O vacancy near the amorphous ZrO2/amorphous Al2O3 interface (in the amorphous Al2O3, 0.1 Å away from interface 1) was studied in TASK (remark: one site in one model; the same calculation in HSE06 missed its lab check), where its thermodynamic transition level ε(0/-1) relative to the valence band maximum of amorphous ZrO2 equals 4.33 eV.
V_O–H complex near the a-ZrO2/a-SiO2 interface (in the amorphous ZrO2, 0.3 Å away from interface 1) was studied in HSE06 (remark: one site in one model; a metastable level; the glass itself may hold the carrier; this method missed its lab check), where its thermodynamic transition level ε(+1/0) relative to the valence band maximum of amorphous ZrO2 equals 4.57 eV.